compound, symmetry, functional, density of states at the Fermi level [per eV per atom]
cubic FeMnSbTi, F4̄3m, r²SCAN, 0.88
orthorhombic CuLaNi₄, Cmmm, r²SCAN, 0.73
hexagonal ordered Mn₅Ge₁.₅Si₁.₅, P6̄2m, r²SCAN, 0.37
Ba2Ca3Ag2, C2/m, r²SCAN, 0.74